DFT results

Formula  Symmetry  Method  Result
monoclinic Pd7Cu3  C2  PET-OMat-S (machine-learned potential)  bulk modulus 154 GPa
cubic Bi3InN4  Pm-3m  DFT (LDA)  N(E) within ~0.2 eV of EF 0.202 states/eV per atom; Hill shear modulus 72.76 GPa; Young's modulus (Voigt–Reuss–Hill average) 188.0 GPa; elastic stiffness constant C11 279.8 GPa; elastic stiffness constant C12 85.88 GPa; elastic stiffness constant C44 59.96 GPa